Calculated properties

a-Si3N4 with 4.3 NH2/nm² and 4.3 NH/nm², bis(ethylcyclopentadienyl)ruthenium adsorbed on a full inhibitor layer of CF3COOH (bound by CF3COOH + NH2* → C2O2F3* + NH3; 3.4 per nm²), supercell area 1.16 nm², p_gas = 10 Pa by transition-state theory on rev-vdW-DF2//r2SCAN+rVV10 (remark: not checked against measurements; one patch of a glass that a learned potential made; the slab has a lower form; with estimated vibrations) → log10 of the equilibrium fractional coverage by the intact molecule, ignoring reactions (250 °C) -9.7
underdense amorphous InGaZnO4 of density 4.75 g/cm³, O atom (neighbours Ga at 1.94 Å (which has 4 O), Zn at 2.00 Å (4 O), In at 2.17 Å (5 O), In at 2.25 Å (5 O); 1.8 Å from the defect) at an O vacancy (charge +2; the missing O was bonded to 2 In and 1 Ga; nearest metals Ga at 1.7 Å, In at 2.5 Å, In at 2.7 Å, Zn at 3.1 Å and In at 3.4 Å) by HSE06 on r2SCAN geometries (remark: such values missed their lab check; a learned potential made the glass) → quadrupole coupling C_Q of ¹⁷O -2.41 MHz, field-gradient asymmetry η 0.29
amorphous Ta2O5 with 4.7 OH per 100 Å² of surface, reaction Ru(acac)2(CO)2 → Ru(acac)(CO)2* + acac* (Ru(acac)2(CO)2 = bis(acetylacetonato)dicarbonylruthenium), 1.27 nm² supercell by rev-vdW-DF2//r2SCAN+rVV10 (remark: r2SCAN+rVV10 missed its lab check on barriers; crowded by its periodic images; from a constrained structure, not a true saddle; one patch of a glass that a learned potential made; the slab has a lower form) → activation barrier (from the adsorbed state) 2.04 eV
C [Fd-3m], Co on C's site, in its lowest form at each charge by r²SCAN → isotropic principal value of the elastic dipole (positive if it expands the crystal) (charge +1, Fermi level at the valence band top) 21.0 eV
gas-phase reaction cyclo[CH2CH2CH2CH2CH2CH2CH2CH2] → cyclo[CH2CH2CH2CH2CH2CH2CHCH] + H2 by ωB97M-V//PBE0-D3(BJ) (remark: this method missed its lab check on main-group barriers) → activation enthalpy at 298 K (one step) 480.5 kJ/mol
gas-phase reaction SeCl(SMe) → SeCl + SMe by a collision-limit estimate on PBE0-D3(BJ) (remark: not checked against measurements) → log10 of an upper bound on the high-pressure rate constant in s⁻¹ (200 °C) -9.4, log10 of an upper bound on the high-pressure rate constant in s⁻¹ (300 °C) -4.8, log10 of an upper bound on the high-pressure rate constant in s⁻¹ (400 °C) -1.5
Ru(0001) (clean surface), reaction Ru(tmm)(CO)3 → Ru(tmm)(CO)3* (between the inhibitors; Ru(tmm)(CO)3 = tricarbonyl(trimethylenemethane)ruthenium) at a full inhibitor layer of ethanol (bound by EtOH → C2H5O* + ½ H2; 5.7 per nm²), less one molecule per cell,, supercell area 1.57 nm², p_gas = 10 Pa by transition-state theory on optB88-vdW//r2SCAN+rVV10 (remark: not checked against measurements; from a constrained structure, not a true saddle; the inhibitors move aside, over an unknown barrier; the top may be a constrained point on the way into the layer; with estimated vibrations) → log10 of the rate constant of the reaction from the adsorbed state in s⁻¹ (250 °C) 6.1
O vacancy in amorphous In–Ga–Zn–O with a cation ratio In:Ga:Zn of 1:2:1, realization no. 7 of the 171-atom cell by HSE06 (remark: a learned potential made the glass; not checked against measurements; the RPA puts such levels lower in energy) → transition level below conduction band (+2/0, between each charge's most stable site) -0.15 eV
a-SiO2 functionalized with OH at 4.1 groups/nm², Si atom (in SiH2; bonded to 2 H, and to O and Si of the surface) of reacted SiH2 (inserted into a surface Si-O bond), coverage 0.69 × 10¹⁴ cm⁻² by PBEsol ΔSCF on r2SCAN+rVV10 geometries (remark: its lab check passed, but had no case like this; one small patch, and a learned potential made the glass; the surface is metastable, as it has a lower form; other products may be lower) → core-level Si 2p3/2 binding energy (from the vacuum level of the adsorbate-free surface, calibrated to one measured line) 107.00 eV, core-level Si 2p3/2 binding-energy shift (relative to the substrate's own line) -1.59 eV
Ti-O bond-breaking reaction in aqueous etching of Ti silicate by the F⁻ ion (cluster model Ti(OH)3-OSi(OH)3), 3 additional explicit water molecules, 1 M etchant, pathway in which the metal first binds the incoming group by LC-ωPBE-D3(BJ)/SMD//B3LYP-D4 (remark: this method missed its lab check; the change with temperature is unreliable; the metal has fewer neighbors than in many solids, so may react far more easily than its film; the metal may hold too few waters; ωB97M-V's barriers on metals are below measured ones; forms with a further bridge, which can be much lower, were left out) → log10 of the Eyring rate per bond in s⁻¹ (80 °C, 1 mol/L of etchant) 6.0
the gas-phase ligand exchange Ru(CH3)Cp(CO)2 + SiH2Cl2 → RuCpCl(CO)2 + SiH2ClCH3 by ωB97M-V//ωB97X-D3(BJ) → Eckart tunneling factor at the highest transition state (100 °C) 1, Eckart tunneling factor at the highest transition state (200 °C) 1, Eckart tunneling factor at the highest transition state (300 °C) 1, Eckart tunneling factor at the highest transition state (400 °C) 1
copper [Fm-3m], Si solute atom at the (100) surface, on unreconstructed stepped (9 -1 1) with 11.4 Å terraces and step edges parallel to [011], one Si every 7.6 Å along the step direction by RPBE on rescaled PBEsol geometries (remark: not checked against measurements) → binding energy to the step (from its best terrace site to its best step site, positive if it gathers at steps) 0.11 eV, change in the step energy per length (on moving the Si from the terrace to the step) -14 meV/Å, log10 of the ratio of its best step site's occupancy to its best terrace site's (dilute Boltzmann estimate at 25 °C) 1.9, log10 of the ratio of its best step site's occupancy to its best terrace site's (dilute Boltzmann estimate at 200 °C) 1.2, log10 of the ratio of its best step site's occupancy to its best terrace site's (dilute Boltzmann estimate at 400 °C) 0.8